Interstitial H in ZnTe in F-43m (in its lowest form at each charge) was studied in r2SCAN (remark: not checked against measurements), where its lowest principal value of the elastic dipole (positive if it expands the crystal) (charge +1, Fermi level at the valence band top) equals 5.0 eV, its middle principal value of the elastic dipole (positive if it expands the crystal) (charge +1, Fermi level at the valence band top) equals 5.0 eV and its highest principal value of the elastic dipole (positive if it expands the crystal) (charge +1, Fermi level at the valence band top) equals 6.8 eV.
Within LAK on r2SCAN geometries, an In atom (bonded to 6 O; 2.83 Å from the defect) at interstitial H (charge +1; as a hydroxyl; nearest metals In at 2.4 Å, In at 2.8 Å, Zn at 2.8 Å, In at 2.8 Å and In at 2.9 Å) in amorphous oxide with a metal composition of In:Ga:Zn = 3:1:1 (remark: such values missed their lab check, which had only other elements; a learned potential made the glass) is found to have a quadrupole coupling C_Q of ¹¹⁵In of 170 MHz.